When Y<sub>4</sub>Ru<sub>3</sub>Pd (#123) is calculated with r²SCAN, the reflectance (450 nm) is 42 %, the reflectance (550 nm) is 43 %, the reflectance (633 nm) is 54 % and the reflectance (650 nm) is 56 %. When SrPa<sub>9</sub>O<sub>20</sub> (#2) is calculated with r²SCAN, the magnetisation is 0.20 T and the spin polarisation at Fermi level is 100 %. When SrPdZnGe<sub>2</sub> (#119) is calculated with r²SCAN, the reflectance (450 nm) is 50 %, the reflectance (550 nm) is 41 %, the reflectance (633 nm) is 40 % and the reflectance (650 nm) is 39 %. When RbFeZrS<sub>3</sub> (#63) is calculated with r²SCAN, the mean Bader charge (Rb) is 0.83 e, the mean Bader charge (Fe) is 0.80 e, the mean Bader charge (Zr) is 2.04 e and the mean Bader charge (S) is -1.22 e. When La<sub>2</sub>Cr<sub>3</sub>Si<sub>4</sub> (#14) is calculated with r²SCAN, the field gradient Vzz (La) is 8.43 ×10²¹ V/m², the field gradient's asymmetry (La) is 0.48, the quadrupole coupling size (La) is 42.0 MHz and the highest NQR line (La) is 8.78 MHz. When BiNpO<sub>4</sub> (#123) is calculated with r²SCAN, the nearest neighbours (Np–O) is 2.29 Å and the nearest neighbours (Bi–O) is 2.42 Å. We ran r²SCAN on Tl<sub>3</sub>Cu<sub>2</sub>F<sub>7</sub> (#139) and found that its magnetic moment is 0.00 μB/atom. When Dy<sub>2</sub>Co(SO<sub>4</sub>)<sub>2</sub>(TeO<sub>3</sub>)<sub>2</sub> (#2) is calculated with r2SCAN+U, the shear modulus is 30.6 GPa, the Young's modulus is 76.3 GPa, the Poisson ratio is 0.25, the density is 5.40 g/cm³, the hydrostatic bulk modulus is 45.0 GPa and the universal anisotropy index is 1.7. We ran r²SCAN on ZrNiRhIn (F-43m) and found that its wavelength (dip in reflectance) is 630 nm and its reflectance (dip in reflectance) is 38 %. When LaAlWO<sub>6</sub> (#149) is calculated with r2SCAN shifted to the HSE06 gap, the refractive index at long wavelengths is 2.03, the electronic permittivity is 4.14, the refractive index at 589 nm is 2.08, the birefringence at long wavelengths is 0.010, the birefringence at 589 nm is 0.008 and the Abbe number is 29. We ran r²SCAN on Yb6IrO12 (R-3) and found that its electrons per atom (filled shells, Yb 5d) is 1.1, its band centre from the valence band top (filled shells, Yb 5d) is -3.31 eV, its electrons per atom (filled shells, Yb 4f) is 13.1, its band centre from the valence band top (filled shells, Yb 4f) is -1.51 eV, its electrons per atom (filled shells, Ir 5d) is 6.1 and its band centre from the valence band top (filled shells, Ir 5d) is -5.10 eV. We ran r2SCAN+rVV10 on C18H6Br2N2O2 (P21/c) and found that its distance to the next valence band is 0.00 eV.